Computed values

1. ZrNb4Mo5 in No. 123: DFT (r2SCAN) absorptive part of the interband relative permittivity at 3 eV 21, absorptive part of the interband relative permittivity at 5 eV 19
2. LaSc3Ga4 in No. 51: DFT (r2SCAN) absorptive part of the interband relative permittivity at 0.5 eV 43, absorptive part of the interband relative permittivity at 0.75 eV 41, absorptive part of the interband relative permittivity at 1 eV 33, absorptive part of the interband relative permittivity at 1.25 eV 30, absorptive part of the interband relative permittivity at 1.5 eV 27, absorptive part of the interband relative permittivity at 2 eV 25
3. SrRuZn3 in No. 221: DFT (r2SCAN) absorptive part of the interband relative permittivity at 0.5 eV 39, absorptive part of the interband relative permittivity at 0.75 eV 41, absorptive part of the interband relative permittivity at 1 eV 19, absorptive part of the interband relative permittivity at 1.25 eV 6.8, absorptive part of the interband relative permittivity at 1.5 eV 4.0, absorptive part of the interband relative permittivity at 2 eV 3.9
4. MoCr2PtN in No. 123: DFT (r2SCAN) absorptive part of the interband relative permittivity at 0.5 eV 44, absorptive part of the interband relative permittivity at 0.75 eV 43, absorptive part of the interband relative permittivity at 1 eV 41, absorptive part of the interband relative permittivity at 1.25 eV 30, absorptive part of the interband relative permittivity at 1.5 eV 32, absorptive part of the interband relative permittivity at 2 eV 20
5. Y2InGe2 in No. 127: DFT (r2SCAN) absorptive part of the interband relative permittivity at 3 eV 19, absorptive part of the interband relative permittivity at 5 eV 7.9
6. Fe4Co in No. 139: DFT (r2SCAN) absorptive part of the interband relative permittivity at 0.5 eV 18, absorptive part of the interband relative permittivity at 0.75 eV 19, absorptive part of the interband relative permittivity at 1 eV 24, absorptive part of the interband relative permittivity at 1.25 eV 22, absorptive part of the interband relative permittivity at 1.5 eV 20, absorptive part of the interband relative permittivity at 2 eV 19
7. YAg6Si2 in No. 123: DFT (r2SCAN) absorptive part of the interband relative permittivity at 0.5 eV 85, absorptive part of the interband relative permittivity at 0.75 eV 51, absorptive part of the interband relative permittivity at 1 eV 33, absorptive part of the interband relative permittivity at 1.25 eV 21, absorptive part of the interband relative permittivity at 1.5 eV 18, absorptive part of the interband relative permittivity at 2 eV 10
8. Cu2AuZn in No. 123: DFT (r2SCAN) absorptive part of the interband relative permittivity at 3 eV 11, absorptive part of the interband relative permittivity at 5 eV 4.9
9. TaVSi in No. 189: DFT (r2SCAN) absorptive part of the interband relative permittivity at 0.5 eV 51, absorptive part of the interband relative permittivity at 0.75 eV 34, absorptive part of the interband relative permittivity at 1 eV 31, absorptive part of the interband relative permittivity at 1.25 eV 28, absorptive part of the interband relative permittivity at 1.5 eV 29, absorptive part of the interband relative permittivity at 2 eV 33
10. Mg2IrB6 in No. 55: DFT (r2SCAN) absorptive part of the interband relative permittivity at 3 eV 10, absorptive part of the interband relative permittivity at 5 eV 10
11. In2TiTa2Se6 in C2/m: r2SCAN+rVV10 absorptive part of the interband relative permittivity at 3 eV 7.3, absorptive part of the interband relative permittivity at 5 eV 9.6
12. SrCa14Mg in No. 123: DFT (r2SCAN) absorptive part of the interband relative permittivity at 0.5 eV 42, absorptive part of the interband relative permittivity at 0.75 eV 21, absorptive part of the interband relative permittivity at 1 eV 20, absorptive part of the interband relative permittivity at 1.25 eV 16, absorptive part of the interband relative permittivity at 1.5 eV 9.5, absorptive part of the interband relative permittivity at 2 eV 3.7